DFT results

With HSE06, we obtain for a missing C atom near the Al2O3/4H-SiC(0001) interface (1.4 Å into the 4H-SiC from interface 1, the Si face, (0001), of 4H-SiC against Al2O3, at a site bonded to 4 Si) (remark: one site in one model; the defect moves or rebonds away from this site; this method missed its lab check) an isotropic Si-29 hyperfine coupling of the atom with the most spin (charge state +3) of -598.9 MHz.

With HSE06, we obtain for a Si vacancy near the SiO2/Si0.75Ge0.25(110) interface (Si0.75Ge0.25 strained to Si) (8.7 Å into the Si0.75Ge0.25 from interface 1, at a site bonded to 4 Si) (remark: one site in one model; the defect moves or rebonds away from this site; its rebonding leaves an atom further out short of a bond; this method missed its lab check) an isotropic Si-29 hyperfine coupling of the atom with the most spin (charge state -3) of -706.7 MHz.

With HSE06, we obtain for an N vacancy with added H near the Si3N4/Si(001) interface (3.7 Å into the amorphous Si3N4 from interface 1) (remark: one site in one model; this method missed its lab check) an isotropic Si-29 hyperfine coupling of the atom with the most spin (charge state -1) of -199.0 MHz.

With HSE06, we obtain for Si_3≡Si• with added O near the interface of nitrided SiO2 on Si(001) (1.4 Å into the Si from interface 1) (remark: one site in one model; the passivant also bonds to other atoms; the defect moves or rebonds away from this site; this method missed its lab check) an isotropic Si-29 hyperfine coupling of the atom with the most spin (charge state 0) of -440.0 MHz.

Calculations on an O vacancy with added H near the HfO2/Si(001) interface (1.1 Å into the amorphous HfO2 from interface 1, the upper (001) face of Si against HfO2) with HSE06 (remark: one site in one model; this method missed its lab check) yield an isotropic Si-29 hyperfine coupling of the atom with the most spin (charge state 0) of -157.7 MHz.

Calculations on interstitial H near the Al2O3/Si(001) interface (0.5 Å into the amorphous Al2O3 from interface 1, the upper (001) face of Si against Al2O3, bonded to 1 O at charge +1, bonded to 1 Al at charge -1) with HSE06 (remark: one site in one model; its rebonding leaves an atom further out short of a bond; this method missed its lab check) yield an isotropic Si-29 hyperfine coupling of the atom with the most spin (charge state 0) of -199.9 MHz.